BEEF-vdW predicts that MgMoN₂ in P6₃/mmc, #194 has a calculated max. energy gap near EF of 0.777 eV and a calculated electronic gap between occupied and empty levels of 0.777 eV.
GGA-PBEsol predicts that a neutral Mn-on-Ni antisite (site 5 of 5) in MoMnNi14 in P4/mmm (32-atom cell, from the pure elements) has an E_form of 0.02 eV.